DFT results

Calculations on a (1 0 0) slab of tetragonal zirconium silicon telluride (ZrSiTe) (#129) (20.4 Å thick film) with PET-OMAD-S (machine-learned potential) yield a surface energy of 1.48 J/m².
With r2SCAN meta-GGA, we obtain for monoclinic Ni-Cu-Au compound Ni2Cu3Au3 (#10) (remark: doubtful: the average over energy may be far from the value at the Fermi level itself, and can even change the other way) a density of states within about 0.4 eV of the Fermi level of 0.602 states/eV per atom.
Calculations on a (0 1 0) slab of orthorhombic TlTaS3 (thallium tantalum sulfide) (#62) (5.3 Å thick film) with GGA-PBE yield an ionization potential of 6.24 eV.
Calculations on cubic CsRbSnBr6 (cesium rubidium tin bromide) (#216) with HSE06@PBE (remark: doubtful) yield a calculated widest gap near the Fermi level of 2.296 eV.